According to r²SCAN, BaY2Se3 (space group P-3m1) (P-3m1 order) (remark: doubtful) has an energy relative to the C2/m order of 20.00 meV/atom.
According to rev-vdW-DF2, triclinic HfPtSe4 (space group P1) (Cm order with 33% unlike pairs) has an energy relative to the C2/m order of 0.008 meV/atom.
At the HSE06 level, orthorhombic Sr2ZrPbO6 (space group Pmma) shows an energy relative to the C2/m order of 1.824 meV/atom.
According to LDA, triclinic ordered Cs0.4Na0.2Li0.4Br (space group P1) (Cm order) (remark: doubtful: it includes the strain energy of another functional's geometry) has an energy relative to the C2/m order of 45.79 meV/atom.
At the HSE06 level, monoclinic ordered PbS0.5Te0.5 (space group C2/m) shows an energy relative to the C2/m order of -15.81 meV/atom.